Simulation summary

bare (101̄0) face of AlN, F atom (in F3S; bonded to S; one of 3 alike) of reacted SF6 (split into F3S (on N) and 3 × F (on Al)), coverage 1.08 per nm² by r2SCAN ΔSCF on r2SCAN+rVV10 geometries (remark: not checked against measurements; other products may be lower) => F 1s CLS in the initial-state approximation, relative to F bonded to S in isolated SF₆ molecules 1.77 eV
hydroxylated α-Al₂O₃(0001) termination with 15.3 μ-OH/nm², F atom (bonded to W; accepting an H bond from O; one of 4 alike) of intact adsorbed WOF4, coverage 0.73 per nm² by r2SCAN ΔSCF on r2SCAN+rVV10 geometries (remark: not checked against measurements) => F 1s CLS in the initial-state approximation, relative to F bonded to W in isolated WOF₄ molecules -1.18 eV